Computed values

Q: What does r2SCAN+rVV10 give for the reaction Ru(tmm)(CO)3 → Ru(tmm)(CO)2* + CO (Ru(tmm)(CO)3 = tricarbonyl(trimethylenemethane)ruthenium) at a full inhibitor layer of butanoic acid (bound by nPrCOOH + OH* → C4H7O2* + H2O; 0.7 per nm²) on methylated amorphous SiO2 (a model of SiOCH), with 2.8 Si-CH3 and 1.4 OH per nm² (1.45 nm² cell) (remark: an unconfirmed saddle; one patch of a glass that a learned potential made; the slab may have a lower form)?
A: The length of the reacting Ru–O bond in the transition-state structure is 2.71 Å and the length of the reacting Ru–C bond in the transition-state structure is 2.79 Å.

Q: What does r2SCAN+rVV10 give for the reaction [C5HF6O2]* + Ru(tmm)(CO)3 → [C5HF6O2]Ru(tmm)(CO)2* + CO (Ru(tmm)(CO)3 = tricarbonyl(trimethylenemethane)ruthenium) at a full inhibitor layer of hexafluoroacetylacetone (enol) (bound by Hhfac + NH2* → C5HO2F6* + NH3; 1.7 per nm²), less one molecule per cell, on amorphous Si3N4 film surface with NH2 and NH site densities of 4.3 and 4.3 nm⁻², respectively (1.16 nm² supercell) (remark: one patch of a glass that a learned potential made; the slab has a lower form)?
A: The length of the reacting Ru–O bond in the transition-state structure is 2.70 Å and the length of the reacting Ru–C bond in the transition-state structure is 2.96 Å.

Q: What does r2SCAN+rVV10 give for the reaction [C6H15O3Si]* + Ru(EtCp)2 → EtCp* + [C6H15O3Si]Ru(EtCp)* (Ru(EtCp)2 = bis(ethylcyclopentadienyl)ruthenium) at a full inhibitor layer of trimethoxy(propyl)silane (bound by Si(nPr)(OMe)3 → SiC6H15O3* + ½ H2; 1.9 per nm²) on Ru (0001), bare (1.57 nm² supercell)?
A: The length of the reacting Ru–O bond in the transition-state structure is 2.22 Å, the reacting ruthenium–carbon distance at the transition state, shortest of 6 is 2.24 Å and the d(Ru–C)_TS, longest of 6 reacting pairs is 4.73 Å.